{"formula": "bare Ge(100) in the p(2×2) buckled-dimer reconstruction", "case": "surface Ge atom (bonded to 4 Ge, and to Hf of the adsorbate; 1.8 Å below the adsorbate-free surface's top heavy atom) beside the adsorbed product of the step Hf(NMe2)3* → Hf(NMe2)2* + NMe2* (earlier: Hf(NMe2)4 dissociates at its bond to NMe2), coverage 0.78 × 10¹⁴ cm⁻²", "xc": "r²SCAN+rVV10", "remark": "the product may have lower forms", "smallest bond length d(Ge–Ge) [Å]": 2.46, "maximum Ge–Ge bond length [Å]": 2.59, "r(Ge_surf–Hf_ads) [Å]": 2.77}
{"formula": "amorphous InGaZnO4 (a-InGaZnO4)", "case": "O atom (bonded to 2 In and 2 Ga; 2.86 Å from the defect) (the lower in coupling of 2 such) at an O vacancy with one H 3.5 Å away (charge -1; as H on metal; the missing O was bonded to 3 In and 1 Zn; the metals nearest to the vacant site are Zn at 1.5 Å, Zn at 1.7 Å, Zn at 1.8 Å, Zn at 2.4 Å and Zn at 3.2 Å)", "xc": "HSE06 on r²SCAN geometries", "remark": "such values missed their lab check; a learned potential made the glass; metals trap two of the electrons, and in HSE06 such forms are almost never as stable as charge +1; includes a lasting rearrangement of the glass", "oxygen-17 quadrupolar coupling C_Q [MHz]": -3.21}
{"formula": "amorphous gallium-zinc oxide (1:5 Ga:Zn)", "case": "H atom (neighbours Zn at 1.67 Å (which has 3 O), Zn at 1.75 Å (3 O); nearest O at 2.67 and 2.69 Å) at an O vacancy holding one H (charge +1; as H on metal; the missing O was bonded to 5 Zn; nearest metals Zn at 2.1 Å, Zn at 2.1 Å, Zn at 2.4 Å, Zn at 2.4 Å and Zn at 2.8 Å)", "xc": "LAK on r²SCAN geometries", "remark": "such values missed their lab check, which had only other elements; a learned potential made the glass", "C_Q(²H) [MHz]": -0.037, "electric field gradient asymmetry parameter": 0.79}
{"formula": "amorphous HfAl2O5", "case": "reaction Hf-O + H2 → Hf-H + H-O of one molecule with one Hf-O bond, at one 2.09 Å bond picked for a low transition state, with the attacked Hf bonded to 6 O, and the leaving O to 2 Al and 1 Hf at angles of 99° and 111° to the bond", "xc": "rev-vdW-DF2 on r²SCAN+rVV10 geometries", "remark": "not checked against measurements; a learned potential made the glass; the search is unsure in glasses with a metal", "energy of the molecular precursor state relative to the gas-phase molecule plus the empty glass [eV]": 0.93}